Computed values

| formula | space group | functional | result |
|---|---|---|---|
| InAl2N2P | P3m1 | HSE | calculated energy band gap 0.00 eV |
| ordered Mg0.5Hg0.5Se0.75S0.25 | Pm | HSE | a-axis lattice constant 5.992 Å; b 4.257 Å; c-axis lattice parameter 8.442 Å; mass per unit volume 5.542 g/cm³; mean NN distance 2.541 Å; β angle of the conventional unit cell 90.10 deg |
| ScSiSe3 | R-3 | r2SCAN+D3(BJ) | atomic volume 24.2 A^3/atom |
| PtAg3Au3In5 | P3m1 | r²SCAN | atomic volume 21.7 A^3/atom |